Calculated properties

According to r²SCAN, stannite Cu2HgGeS4 (I-42m, no. 121) has a formation energy of -0.40 eV per atom.